Crystal, Space group, Functional, Result
Sr3H5Cl, Cmcm, DFT-r2SCAN, electron effective mass along the a axis 0.94 mₑ; electron effective mass along [010] 1.1 mₑ; electron m* (∥ c) 1.2 mₑ
MnGa4O8, C2/m, r²SCAN+U, electron effective mass along [010] 3.2 mₑ; me* at 4° from a 43 mₑ